formula	symmetry	system	method	remark	result
BCNi₄	I422, tetragonal	-	SCAN	-	N(E) within ~0.4 eV of E_F 0.554 states/eV per atom
F₄Ir (100) surface	Fdd2, orthorhombic	11.7 Å film	PBEsol	doubtful	maximum site-projected spin moment 1.323 Bohr magnetons
Ge₂NbTa₂ (100) surface	P4/mbm, tetragonal	10.2 Å film	WC	-	E_vac − E_F 4.56 eV
Cd₆SSe₅ (10-10) surface	P31m, trigonal	19.2 Å film	PBEsol	-	surface formation energy 0.31 J m-2
Nb3B2	P4/mbm	Sc substituting for Nb (6-fold site), 1 in 18	mBEEF	doubtful: it includes the strain energy of another functional's geometry	energy of substitution 1.15 eV
MgRh₂Si	Cmcm, orthorhombic	neutral vacant magnesium site (Va_Mg), 24-atom cell, from the pure elements	TM	doubtful: it includes the strain energy of another functional's geometry	defect formation enthalpy ΔH_f 3.03 eV
Au₈SnZn₂ (001) surface	C2/m, monoclinic	12.8 Å film	PBEsol	-	E_vac − E_F 4.84 eV
La2AsSe	P4/mmm	neutral As vacancy, 32-atom cell	PBEsol	doubtful: the average over energy may be far from the value at the Fermi level itself, and can even change the other way	N(E) within ~0.4 eV of E_F 0.516 states/eV per atom
F₂MnO₈P₂V	P-1, triclinic	neutral vacant oxygen site (Va_O) (site 2 of 4), 28-atom cell, from the pure elements	r2SCAN+rVV10	doubtful: it includes the strain energy of another functional's geometry	defect formation enthalpy ΔH_f 2.58 eV
La4InGa2	R-3m	-	r²SCAN	-	N(E) within ~0.2 eV of E_F 0.991 states/eV per atom
Se₅Te₂Zn₇	R3m, rhombohedral	-	HSE06	-	calculated largest E_g near the Fermi energy 1.505 eV; calculated occupied-unoccupied gap 1.505 eV
Co₂Ti₂Y (100) surface	I4/mmm, tetragonal	12.3 Å film	HSE06	-	N(E) within ~0.2 eV of E_F 0.709 states/eV per atom
PTa	I4₁md, tetragonal	hafnium-for-tantalum substitution (Hf_Ta), 1 in 18	N12	-	energy of substitution -0.27 eV
ordered GaTe₀.₃₇₅Se₀.₆₂₅	-	2D form	PBEsol	doubtful	electron affinity (EA) 4.05 eV
Cu₄PtTi	F-43m, cubic	hafnium-for-titanium substitution (Hf_Ti), 1 in 4	r²SCAN	-	energy of substitution -0.71 eV
Rh3GeBi2	Cm	Cd substituting for Bi, 1 in 12	r2SCAN+SOC	-	N(E) within ~0.4 eV of E_F 0.499 states/eV per atom
ordered Ga₀.₁₂₅Al₀.₈₇₅P₀.₃₇₅As₀.₆₂₅	Pm, monoclinic	neutral vacant arsenic site (Va_As) (site 4 of 5), 32-atom cell	PBEsol	doubtful	total spin magnetic moment of the cell 0.991 Bohr magnetons
Bi₂PtSc₆	P31m, trigonal	neutral vacant bismuth site (Va_Bi), 27-atom cell	PBEsol	-	N(E) within ~0.4 eV of E_F 1.276 states/eV per atom
CoN2O2I	Pnma	neutral N vacancy (site 1 of 2), 48-atom cell	r2SCAN+D3(BJ)	-	mean outward displacement of first-shell atoms from the defect site -1.268 Å; maximum host-atom displacement Δr_max 1.334 Å
Ca₂MgO₃ (001) surface	Immm, orthorhombic	9.8 Å film	MS-PBEl	-	electron affinity (EA) 0.99 eV
IrNbTiV	-	(110)-oriented slab, about 13 Å thick, with Ru for the outermost Ir	PBEsol	-	E_vac − E_F 4.47 eV
LaGa6Al	P4/mmm	Tl substituting for Al, 1 in 4	MACE-MPA-0 (machine-learned potential)	-	energy of substitution 1.16 eV
LaAl3O6	C2/c	(001) surface, 8.2 Å film	r2SCAN+D3(BJ)-ATM	-	electron affinity (EA) 2.34 eV
Mn₃TaV₂	P4/mmm, tetragonal	neutral boron interstitial defect (Bᵢ), 24-atom cell, from the pure elements	r2SCAN+rVV10	-	defect formation enthalpy ΔH_f 1.84 eV